Simulation summary

RhNi3 [No. 194], (0001) slab, 4.1 Å slab
functional: PBEsol
specific surface energy: 2.2 J m⁻²

Cu3In2 [No. 164]
functional: LDA
D(E) averaged from about 0.2 eV below to about 0.2 eV above EF: 0.240 states/eV per atom